DFT results

## H-decorated O vacancy near the interface of amorphous Al2O3 on amorphous SiO2, 2.6 Å into the amorphous Al2O3 from interface 1
HISS results
remark: one site in one model; a metastable level in HSE06; the passivant doesn't stay bonded at the defect; the same calculation in HSE06 missed its lab check
Et − Ev (+2/+1), a-Al2O3: 1.40 eV